Computed values

Within transition-state theory on PBEsol, a single Rh adatom on one layer of pseudomorphic Rh on Cu(111) (remark: not checked against measurements; the added element's arrangement is assumed; the prefactor is assumed, and may be tenfold off) is found to have a hop frequency per pathway in the easiest direction at 25 °C of 2.9e+11 s⁻¹.